{"formula": "rutile GeO₂", "sg": "P4₂/mnm, tetragonal", "case": "Pt on the Ge site, charge +1, spin 1/2, about D2h symmetry, nucleus: Ge with 6 O at 1.85 to 1.92 Å, 3.48 Å from the atom with the most spin, mean of 4 alike", "xc": "HSE06", "e²qQ/h of ⁷³Ge [MHz]": 15.8, "nuclear quadrupole coupling asymmetry η": 0.11, "Voronoi atomic spin population ρ [electrons]": -0.002, "s-projected spin magnetization within the atom's PAW sphere [electrons]": -0.001, "l = 1 component of the spin population in the atom's PAW sphere [electrons]": -0.002}